compound  space group  case  theory  work function φ [eV]
Ru3TiSc2Si3  Amm2  (0 1 0) face, 11.6 Å thin film  DFT (PBEsol)  3.87